* Hf2CoSn (P21/m), (010) surface, 7.2 Å film: DFT-HSE06 work function 3.94 eV
* Au$_5$Cu(010) slab (Amm2), 5.7 Å slab: DFT-HSE06 (remark: doubtful) work function 5.13 eV
* MgZrAg (P4/nmm), (101) surface, 12.6 Å film: DFT-PBEsol work function 3.49 eV
* As$_2$CsRu$_2$(101) slab (I4/mmm), 15.5 Å slab: DFT-HSE06 work function 3.95 eV
* B$_2$FeMn$_2$(101) slab (P4/mbm), 7.7 Å slab: BEEF-vdW work function 4.49 eV
* M'-type dysprosium orthotantalate(010) slab, 10.9 Å slab: DFT-PBEsol (remark: not the ground state) work function 5.71 eV
* PdTa(110) slab (P4/mmm), 11.8 Å slab: WC work function 4.11 eV
* Ag$_8$Au(100) slab (I4/mmm), 4.3 Å slab: vdW-DF (remark: doubtful) work function 4.05 eV
* VB$_2$ (vanadium diboride), (10$\bar{1}$1)-oriented slab, t ≈ 8 Å, outermost V atoms replaced with Hf: DFT-HSE06 work function 3.69 eV
* Al$_2$CoNi$_2$Pt(110) slab (P4mm), 6.0 Å slab: DFT-HSE06 (remark: doubtful) work function 4.78 eV
* C$_2$TiW(10$\bar{1}$0) slab (P31m), 5.9 Å slab: DFT-PBEsol work function 5.13 eV
* Cu$_2$GaMg$_3$Y$_3$(10$\bar{1}$0) slab (P$\bar{6}$2m), 12.9 Å slab: DFT-r2SCAN work function 3.15 eV
* IrP$_2$ (iridium diphosphide) (P2$_1$/c), (010) slab, 8.7 Å slab: HISS (remark: doubtful) work function 5.17 eV
* PtB (platinum monoboride) (I4/mmm), (100) slab, 3.8 Å slab: HISS+SOC work function 5.07 eV
* Sc2ZnGa, (110) film, about 9 Å thick: DFT-HSE06 work function 3.93 eV
* GeIn$_2$La$_3$(10$\bar{1}$0) slab (P$\bar{3}$m1), 18.6 Å slab: DFT-r2SCAN work function 3.07 eV